First-principles data

| Crystal | Space group | System | Functional | Remark | Result |
|---|---|---|---|---|---|
| rhombohedral LaAlO3 | R-3c | Mg on Al's site next to a vacancy of O, charge +1, atom: Mg with 5 O at 1.90 to 1.97 Å, part of the defect | DFT (r2SCAN) | - | ground-state Bader charge of Mg 1.64 e |
| alpha-alumina | No. 167 | defect pair of a C atom occupying an O lattice site and a Mg atom occupying an Al lattice site, charge +1, atom: Mg with 5 O at 1.88 to 2.16 Å and 1 C at 2.13 Å, part of the defect | DFT (r2SCAN) | - | ground-state Bader charge of Mg 1.65 e |
| Mo2C | Pbcn | Mg migration by the vacancy mechanism, on Mo's site, paired with a vacancy of Mo, axes a < c < b | DFT (r2SCAN) | - | net atomic charge of Mg from Bader analysis, lowest-energy state 1.64 e; magnetic moment of Mg in the lowest-energy state 0 μB; defect-induced volume change upon relaxation, lowest-energy state -3.4 Å3; shortest Mg–C interatomic distance in the most stable configuration 2.16 Å |
| an extra Mg atom in amorphous Ni60Nb40 | - | relaxed from the largest voids, mean over sites | DFT (r2SCAN) | a learned potential made the glass | QB(Mg) at the TS of the lowest-Ea hop 1.52 e; atomic volume of Mg from Bader analysis, saddle point of the easiest hop 5.2 Å3; magnetic moment of Mg at the easiest hop's saddle 0 μB; d_min(Mg–X), X = any atom, at the lowest-energy-barrier saddle point 2.31 Å |